DFT results

[DFT-r2SCAN] HfTi3CN3 [Pm-3m]: V/N = 10.2 A^3/atom
[DD-r²SCANH] ScAlCO [#156]: offset of the lowest direct gap above the band gap computed with DD-r²SCANH = 1.49 eV
[a calculation of effective masses (r²SCAN on HSE06's structure, without spin-orbit coupling)] Sr2GaGeN [#11]: average hole effective mass = 0.22 m_0, electron DOS mass = 1.53 m_0, electron effective mass in the lightest direction = 0.36 m_0, m*e along the heaviest axis = 2.35 m_0, splitting between the lowest and next conduction bands at the conduction band minimum = 0.06 eV, hole density-of-states effective mass = 0.56 m_0
[rev-vdW-DF2] Ge2ICl7 [#160]: formation energy = -0.91 eV/atom
[DFT-r2SCAN] YbAuTl [#189]: V/N = 23.8 A^3/atom
[r²SCAN+rVV10] HfOBr2 [#44]: V/N = 24.4 A^3/atom
[crystal optics for second-harmonic generation (r²SCAN's bands, shifted to HSE06's gap)] LiNbO3-type zinc tin trioxide [#161], wavelength: 1550: Poynting-vector walk-off ρ (optimal PM direction, λ = 1550 nm) = 0.8 °, Δn(1550 nm) = 0.032, shortest phase-matched second-harmonic wavelength = 635 nm
[DFT-r2SCAN] AgAlSnSe4 [I-4]: net magnetization = 0.00 μ_B/atom